A (110) surface slab of MnPt<sub>2</sub>Al (thickness ~12 Å, Zn replacing the outermost Al atoms) was studied in PBEsol, where its theoretical band gap equals 0.00 eV.

Hf<sub>6</sub>Ni<sub>2</sub>CO (C2/m, monoclinic) was studied in HSE06, where its theoretical band gap equals 0.00 eV.

ZrTiSn (10-10) (P-62m, hexagonal) (d<sub>slab</sub> = 19.3 Å) was studied in HSE06, where its theoretical band gap equals 0.00 eV.

MgCd3S2Se2 (Cm) was studied in M06-HF, where its theoretical band gap equals 6.70 eV.